Compound, Symmetry, Case, Functional, Result
1T-chromium disulfide, -, under biaxial strain of +1.6% in the (0001) plane, r2SCAN meta-GGA, "near-Fermi-level density of states (DOS, window half-width ≈ 0.2 eV) 0.484 states/eV per atom; average Fermi velocity 4.120 10⁵ m/s; spin polarisation in the vicinity of the Fermi level 67.99 %; largest local magnetic moment (spin contribution) 2.592 μB"
HfTi3Si2Ge2, Pmm2, -, WC, "near-Fermi-level density of states (DOS, window half-width ≈ 0.2 eV) 0.539 states/eV per atom"